First-principles data

The reaction Zn-O + NH3 → Zn-NH2 + H-O of one molecule with one Zn-O bond in Zn2SiO4 in the amorphous state (at one 1.98 Å bond picked as typical, with the attacked Zn bonded to 4 O, and the leaving O to 1 Si and 2 Zn at angles of 100° and 121° to the bond, before the molecule comes) was studied in r²SCAN+rVV10 (remark: a learned potential made the glass), where its q_Bader(attacked Zn) equals 1.33 e and its atoms-in-molecules (AIM) net charge of the leaving oxygen equals -1.49 e.

The reaction Zn-O + NH3 → Zn-NH2 + H-O of one molecule with one Zn-O bond in amorphous ZnSnO3 (at one 2.09 Å bond picked as typical, with the attacked Zn bonded to 4 O, and the leaving O to 2 Sn and 1 Zn at angles of 95° and 140° to the bond, before the molecule comes) was studied in r²SCAN+rVV10 (remark: a learned potential made the glass), where its q_Bader(attacked Zn) equals 1.33 e and its atoms-in-molecules (AIM) net charge of the leaving oxygen equals -1.29 e.